Simulation summary

## tetragonal NbAl3 intermetallic in I4/mmm, no. 139, Ta dissolved, rich limits set by the pure elements or spontaneous vacancies, ignoring other compounds
RPBE on r2SCAN geometries results
remark: the same calculation in r2SCAN missed its lab check; this route is in doubt
Q (V_Al mechanism, equilibrium, Nb-rich, from the most stable site): 2.65 eV
equilibrium Ea for Al-vacancy-assisted diffusion from the ground-state site, Al-rich: 5.43 eV

## orthorhombic Si2CN4 in Aea2, no. 41, Be_C center
G₀W₀@r2SCAN + r2SCAN relaxation energies results
remark: an unsure finite-size correction; the host's gap may be too narrow; not converged with the cell's size; not checked against measurements
(+4/+3) charge transition level above the VBM: 1.17 eV

## amorphous InGaZnO4 with 6.9 OH per nm², band of the Ga-O stretch of OH bonded to Ga (mixed with the bend of OH bonded to two Zn; the lower in wavenumber of 2 such; one mode per cell) at the reacting site before the step O-HfCl3* + H2O → O-HfCl2(OH)* + HCl (earlier: HfCl4 binds at O-H and loses Cl as HCl), 1.2 nm² cell
rev-vdW-DF2 results
remark: such values missed their lab check in r2SCAN+rVV10; one small patch, and a learned potential made the glass; other bonds also changed, which the equation doesn't show
harmonic vibrational frequency: 602 1/cm

## non-crystalline HfO2 layer over a non-crystalline InGaZn4O7 underlayer, O atom (bonded to 1 H at 0.98 Å, 1 Ga at 1.87 Å, 1 Zn at 2.22 Å and 1 In at 2.30 Å; bonded to the added H; 2.3 Å into the amorphous InGaZn4O7 from the interface) at a Zn vacancy with added H (charge +2; spin moment 1 μB; 2.5 Å into the amorphous InGaZn4O7 from the interface) in a stack
PBEsol ΔSCF on HSE06 geometries results
remark: atoms' shifts narrowly missed their lab check; one small model of the interface; includes a wider rearrangement of the stack; atoms move off their sites; the passivant doesn't stay bonded at the defect
O 1s initial-state shift with respect to the average binding energy in the interior of the amorphous InGaZn4O7 without the defect: 0.38 eV
total minus initial-state O 1s BE shift, both measured from the mean line inside the amorphous InGaZn4O7 with the defect absent: 0.82 eV

## transition state in the aqueous cleavage of the Si-H bond of Si(OSiH3)(SiH3)2-H (a cluster model of silicon's native oxide) by acid hydrolysis with H3O⁺, 3 further explicit waters, etchant at 1 mol/L, direct path with no adduct; at this point: Si-O forms, Si-H breaks and 3 H transfers
ωB97M-V/SMD//B3LYP-D4 results
remark: a structure keeps a stray imaginary mode
WBI of the Si–H bond to the leaving group: 0.37
IAO partial charge of the central Si: 0.84 e
IAO atomic charge on the departing H atom: -0.24 e
Wiberg bond order of the Si–O bond being formed: 0.37

## gaseous ZnMe(iBu), name: isobutyl(methyl)zinc
G0W0@ωB97X-D3(BJ)//ωB97X-D3(BJ) results
remark: not checked against measurements
binding energy of the occupied level numbered 8 from the HOMO, degenerate sets counted once: 14.7 eV
binding energy of the occupied level numbered 9 from the HOMO, degenerate sets counted once: 14.8 eV
binding energy of the occupied level numbered 10 from the HOMO, degenerate sets counted once: 15.6 eV
binding energy of the occupied level numbered 11 from the HOMO, degenerate sets counted once: 16.4 eV
binding energy of the occupied level numbered 12 from the HOMO, degenerate sets counted once: 16.5 eV
binding energy of the occupied level numbered 13 from the HOMO, degenerate sets counted once: 18.4 eV

## amorphous GeO2, one N2 molecule, at one cell's lowest site, centred 2.77 Å from the nearest atom of the undisturbed glass, closest contact N to O 2.85 Å
r2SCAN on r2SCAN+rVV10 geometries results
remark: not checked against measurements; a learned potential made the glass
gas insertion energy E_ins (w.r.t. the free gas, negative for binding): 0.01 eV

## the reaction CH3C(C)O* → CH3CC* + O* on Si-terminated MnP-type RhSi(011) (axes b < a < c) precovered with 15.2 Si per nm², 1.58 nm² cell
harmonic transition-state theory on rev-vdW-DF2 results
remark: this method missed its lab check on clean surfaces' barriers; the surface itself rearranges; the barrier may be too high, as the path starts above the reactants' lowest state
log10 of the rate constant of the forward reaction in s⁻¹ at 200 °C: 0.0
log10 of the rate constant of the forward reaction in s⁻¹ at 300 °C: 2.2
log10 of the rate constant of the forward reaction in s⁻¹ at 400 °C: 3.7

## an extra F atom in amorphous Ru80P20, in one cell, at the highest saddle of the easiest endless path, with nearby atoms Ru 2.00, Ru 2.12, P 2.16 Å away, without zero-point energy
PBEsol on rescaled r2SCAN geometries results
remark: not checked against measurements; for H in metallic glasses such barriers are mostly above the measured ones; a learned potential made the glass
per-atom activation energy of the permeation coefficient with F2 gas as the reference state: 1.42 eV

## Si(110) covered with hydrogen except at the reacting site, band of the antisymmetric Si-H stretch of SiH2 bonded to Cl and Ge (one mode per cell) at the reacting site after the step SiH2Cl2(g) → SiH2Cl* + Cl* (at two bonded surface atoms (bare Ge and bare Ge)), 1.3 nm² cell
DFT (PBEsol) results
remark: not checked against measurements; the product may have lower forms
IR intensity per cell from the dynamic dipole normal to the surface: 0.2 km/mol

## Ru(0001) with 1 ML of H in fcc sites, surface Ru atom (bonded to 3 H and 9 Ru, and to P of the adsorbate; 0.4 Å above the adsorbate-free surface's top heavy atom) beside intact adsorbed PCl3, coverage 0.99 per nm²
PBEsol ΔSCF on r2SCAN+rVV10 geometries results
remark: its lab check passed, but had no case like this
Ru 3d5/2 binding energy (referenced to the Fermi level, calibrated to one measured line): 279.96 eV
binding energy offset of the ruthenium 3d5/2 photoemission peak from the substrate's own peak: -0.03 eV

## amorphous In-Ga-O with In:Ga = 1:5, O atom (bonded to 3 Ga; 3.29 Å from the defect) at interstitial H (charge +1; as a hydroxyl; nearest metals Ga at 2.5 Å, Ga at 2.6 Å, In at 2.8 Å, Ga at 2.8 Å and In at 2.9 Å)
LAK on r2SCAN geometries results
remark: such values missed their lab check; a learned potential made the glass
¹⁷O quadrupolar coupling constant C_Q: 5.14 MHz